DFT-r2SCAN gives ordered Mg0.5Zn0.5Te (space group I-42d) (+0.5% isotropic strain within the (110) plane) a ΔE vs. the undeformed cell of 0.369 meV/atom and an average in-plane stress (tensile positive) of 0.376 GPa.

DFT-PBEsol predicts that Li2O (space group Fm-3m) (+0.8% isotropic strain within the (110) plane) has a ΔE vs. the undeformed cell of 0.609 meV/atom and an average in-plane stress (tensile positive) of 1.503 GPa.

PET-OMAD-S (machine-learned potential) gives PdSn2 (space group Fm-3m) (-3% strain applied along the [001] axis) a ΔE vs. the undeformed cell of 4.162 meV/atom and a uniaxial tensile stress (negative in compression) of -2.076 GPa.

PET-OMat-S+D3(BJ) (machine-learned potential) predicts that ordered Hg0.75Zn0.25S0.5Te0.5 (space group Pmm2) (-2.4% isotropic strain within the (001) plane) has a ΔE vs. the undeformed cell of 4.389 meV/atom and an average in-plane stress (tensile positive) of -1.026 GPa.